First-principles data

crystal  system  theory  remark  Hirshfeld moment of In [μB]  net spin moment [μB]
single In atom on unsupported pristine trigonal-prismatic (1H) monolayer MoS2 at 2% equibiaxial tensile strain  at its adsorption site  r2SCAN+rVV10  the spin state depends on the k-mesh  0.00  1